Calculated properties

Crystal & Symmetry & Functional & Result \\
\hline
Bi2FeGaO6 & Cm & r2SCAN+SOC & m_orb(Fe) for M ∥ b 0.018 μ_B; local orbital moment on Fe with [−0.03 0 1] as the spin quantisation axis 0.019 μ_B \\
SrCa2Ir & No. 62 & r2SCAN meta-GGA & principal component of the electric field gradient at the iridium site 9.50 ×10²¹ V/m²; asymmetry parameter η of the Ir EFG tensor 0.08; magnitude of C_Q(Ir) 187 MHz; frequency of the uppermost Ir NQR line 93.8 MHz \\